First-principles data

Within DFT (PBEsol), Al12Fe7 (P-1) is found to have a magnetization M of 0.0 μB per atom. Within DFT (r2SCAN), Sc3CuO (Cmcm) is found to have a V/N of 16 Å3/atom. Ta2Ba2O7 (Fd-3m) was studied in DFT (r2SCAN), where its V/N equals 15 Å3/atom. the Cu6Pm5 (010) surface (Cmmm) was studied in DFT (r2SCAN), where its surface energy γ equals 0.8 J/m2.